First-principles data

Task: estimate the TASK result for Cu2Al2SeTe3 [C2].
Answer: electron band mass 0.23 m_0

Task: estimate the TASK result for Zn₅Hg₂MgTe₈ [P3m1].
Answer: electron band mass 0.13 m_0